First-principles data

Q: What does optB86b-vdW give for trigonal In₂GeS₂ [P3̄m1]?
A: The volume per atom is 26.1 A^3/atom.